YScAl2N4 (space group No. 1)
functional: r²SCAN
remark: doubtful: it includes the strain energy of another functional's geometry
mixing energy relative to YSc3N4 and YAl3N4 in the C2/m structure: 63.35 meV per atom

InGaO3 (space group No. 155), neutral indium-on-gallium antisite, simulation box of 40 atoms
functional: PBE
calculated maximum gap around the Fermi energy: 1.432 eV
calculated HOMO-LUMO energy gap ΔEHL: 1.432 eV
measured: undoped InGaO3 (β-Ga2O3 type, C2/m): band gap 3.3 eV (approximate)

YSc2In2N5 (100) surface (space group No. 12), d_slab = 9.5 Å
functional: rVV10
remark: doubtful: it includes the strain energy of another functional's geometry
specific surface energy: 2.25 J m-2

orthorhombic GeSe, freestanding sheet, 3 layers thick
functional: rev-vdW-DF2
remark: doubtful
directional harmonic mean hole mass ⟨1/mh*⟩⁻¹: 0.232 m_e

PdSi (001) surface (space group No. 129), d_slab = 10.1 Å
functional: PBE
remark: doubtful
electronic density of states near the Fermi level (within about 0.2 eV): 0.231 states/eV per atom

SnPbGeSiO8 (space group P2)
functional: LAK
remark: doubtful: it includes the strain energy of another functional's geometry
ΔHf: -1.80 eV/atom

ordered Ta0.5Nb0.5N (space group No. 44)
functional: PET-MAD-S 1.6 (machine-learned potential)
lowest Γ-point phonon frequency excluding acoustic modes (imaginary reported as negative): 210.9 cm^-1

Zn2CdS3 (space group Cmc21), (100) surface, 11.9 Å film
functional: HSE06@PBE
calculated band gap: 3.27 eV